First-principles data

ZrTi2Pt3Si3 (space group P3m1), +2% biaxial strain in the (0001) plane | SCAN+rVV10 | E(ε) − E(0) 13.53 meV atom⁻¹ | mean in-plane stress σ_∥ (positive = tensile) 6.224 GPa
trigonal NaHf2N3 (space group P-3m1, no. 164), +1% equibiaxial strain in (0001) | vdW-DF3-opt2 | E(ε) − E(0) 3.381 meV atom⁻¹ | mean in-plane stress σ_∥ (positive = tensile) 4.573 GPa
rhombohedral NaLi2MoF6 (space group R-3, no. 148), -3% uniaxial strain parallel to [0001] | MACE-MPA-0 (machine-learned potential) | E(ε) − E(0) 2.838 meV atom⁻¹ | uniaxial stress (+ tensile, − compressive) -2.136 GPa
Rb2AsOF5 (space group I4mm), +0.5% biaxial strain in the (110) plane | vdW-DF2 | E(ε) − E(0) -0.041 meV atom⁻¹ | mean in-plane stress σ_∥ (positive = tensile) 0.138 GPa
KTaO3 (space group Pm-3m), -1% uniaxial strain along [111] | GGA-PBEsol | E(ε) − E(0) 1.024 meV atom⁻¹ | uniaxial stress (+ tensile, − compressive) -2.589 GPa
perovskite KZnF3 (space group Pm-3m), +1.5% biaxial strain in the (001) plane | r2SCAN meta-GGA | E(ε) − E(0) 2.538 meV atom⁻¹ | mean in-plane stress σ_∥ (positive = tensile) 2.271 GPa
orthorhombic Sr3PbO4 (space group Amm2, no. 38), +1.5% equibiaxial strain in (100) | r2SCAN meta-GGA | E(ε) − E(0) 3.933 meV atom⁻¹ | mean in-plane stress σ_∥ (positive = tensile) 2.322 GPa
CuBS2 (space group I-42d), +2.25% biaxial strain in the (100) plane, other dimensions held | GGA-PBEsol | E(ε) − E(0) 11.80 meV atom⁻¹ | mean in-plane stress σ_∥ (positive = tensile) 5.818 GPa
tetragonal Cu2InGaTe4 (space group I-4, no. 82), +0.75% equibiaxial strain in (110) | r2SCAN meta-GGA | E(ε) − E(0) 0.996 meV atom⁻¹ | mean in-plane stress σ_∥ (positive = tensile) 0.734 GPa
2H-CuAlO2 (space group P6_3/mmc, no. 194), (11-20)-plane biaxial strain: +2%, cell clamped out of plane | PET-OMat-S (machine-learned potential) | E(ε) − E(0) 11.65 meV atom⁻¹ | mean in-plane stress σ_∥ (positive = tensile) 8.653 GPa
monoclinic Cs2OsO2F4 (space group C2/m, no. 12), +2.4% uniaxial strain parallel to [001] | GGA-PBEsol | E(ε) − E(0) 0.654 meV atom⁻¹ | uniaxial stress (+ tensile, − compressive) 0.451 GPa
rhombohedral Al4C3, -2% equibiaxial strain in (10-10) | PET-OMAD-S (machine-learned potential) | E(ε) − E(0) 9.737 meV atom⁻¹ | mean in-plane stress σ_∥ (positive = tensile) -6.985 GPa
rock-salt PbSe (space group Fm-3m, no. 225), -2.4% equibiaxial strain in (110) | r2SCAN meta-GGA | E(ε) − E(0) 10.99 meV atom⁻¹ | mean in-plane stress σ_∥ (positive = tensile) -2.582 GPa
paramontroseite VO2, +2.4% equibiaxial strain in (010) | SevenNet-0 (machine-learned potential) | E(ε) − E(0) 2.478 meV atom⁻¹ | mean in-plane stress σ_∥ (positive = tensile) 0.542 GPa
rhombohedral H4PbNCl3 (space group R3, no. 146), shear strain of +1.12% between the [1-100] and [0001] directions | r2SCAN+SOC | E(ε) − E(0) 0.073 meV atom⁻¹ | shearing stress (τ) 0.111 GPa
trigonal AgAlS2 (space group P3m1, no. 156), +0.5% equibiaxial strain in (10-10) | PET-OMAD-S (machine-learned potential) | E(ε) − E(0) 0.419 meV atom⁻¹ | mean in-plane stress σ_∥ (positive = tensile) 0.798 GPa
chalcopyrite AgGaS2 (space group I-42d), -1.2% uniaxial strain along [110] | GGA-PBEsol | E(ε) − E(0) 0.662 meV atom⁻¹ | uniaxial stress (+ tensile, − compressive) -0.840 GPa
trigonal InAl5As3P3 (space group P3m1, no. 156), -2% equibiaxial strain in (0001) | PET-OMAD-S (machine-learned potential) | E(ε) − E(0) 8.828 meV atom⁻¹ | mean in-plane stress σ_∥ (positive = tensile) -3.235 GPa
tetragonal Rb2KTeH (space group P4/mmm, no. 123), +3% strain along [100], no Poisson relaxation | WC | E(ε) − E(0) 2.709 meV atom⁻¹ | uniaxial stress (+ tensile, − compressive) 0.925 GPa
tetragonal Rb2TeO2F4 (space group I4/m, no. 87), -2.4% strain along [001], no Poisson relaxation | GGA-PBEsol | E(ε) − E(0) 0.814 meV atom⁻¹ | uniaxial stress (+ tensile, − compressive) -0.550 GPa
tetragonal MgZnSn2As4 (space group I-4, no. 82), +1% equibiaxial strain in (100) | PET-OMat-S (machine-learned potential) | E(ε) − E(0) 1.139 meV atom⁻¹ | mean in-plane stress σ_∥ (positive = tensile) 0.643 GPa
cubic LiZrRhSn (space group F-43m, no. 216), -0.75% equibiaxial strain in (001) | DFT-LDA | E(ε) − E(0) 1.193 meV atom⁻¹ | mean in-plane stress σ_∥ (positive = tensile) -1.581 GPa
hexagonal LiSrP (space group P-6m2, no. 187), -2.4% equibiaxial strain in (11-20) | AM05 | E(ε) − E(0) 9.019 meV atom⁻¹ | mean in-plane stress σ_∥ (positive = tensile) -2.835 GPa
orthorhombic Cr2FeAl (space group Pmmm, no. 47), -2.4% equibiaxial strain in (001) | PET-OMat-S (machine-learned potential) | E(ε) − E(0) 12.08 meV atom⁻¹ | mean in-plane stress σ_∥ (positive = tensile) -7.340 GPa
monoclinic Sr4ZnCdBi4 (space group Cm, no. 8), +3.6% equibiaxial strain in (001) | GGA-PBEsol | E(ε) − E(0) 15.10 meV atom⁻¹ | mean in-plane stress σ_∥ (positive = tensile) 2.077 GPa
α-NaFeO2-type SrHfN2, +2% equibiaxial strain in (0001) | GGA-PBEsol | E(ε) − E(0) 12.66 meV atom⁻¹ | mean in-plane stress σ_∥ (positive = tensile) 7.184 GPa
rhombohedral Ag5Sn (space group R32, no. 155), +3.6% equibiaxial strain in (10-10) | HSE06 hybrid DFT | E(ε) − E(0) 10.94 meV atom⁻¹ | mean in-plane stress σ_∥ (positive = tensile) 3.414 GPa
orthorhombic GeSi3 (space group Cmcm, no. 63), -0.75% equibiaxial strain in (001) | GGA-PBEsol | E(ε) − E(0) 1.432 meV atom⁻¹ | mean in-plane stress σ_∥ (positive = tensile) -1.492 GPa
rhombohedral ScAlN2 (space group R3m, no. 160), +3% equibiaxial strain in (0001) | DFT-LDA | E(ε) − E(0) 21.04 meV atom⁻¹ | mean in-plane stress σ_∥ (positive = tensile) 9.325 GPa
tetragonal Mg4ZnO5 (space group I4/mmm, no. 139), +2.4% equibiaxial strain in (001) | PET-OMat-S+D3(BJ) (machine-learned potential) | E(ε) − E(0) 9.814 meV atom⁻¹ | mean in-plane stress σ_∥ (positive = tensile) 6.526 GPa
2H-SiC, +1.6% uniaxial strain parallel to [1-100] | SCAN | E(ε) − E(0) 4.108 meV atom⁻¹ | uniaxial stress (+ tensile, − compressive) 8.018 GPa
rhombohedral Rb2ZrCl6 (space group R-3, no. 148), +2.4% equibiaxial strain in (11-20) | PET-MAD-S 1.6+D3(BJ) (machine-learned potential) | E(ε) − E(0) 2.289 meV atom⁻¹ | mean in-plane stress σ_∥ (positive = tensile) 0.539 GPa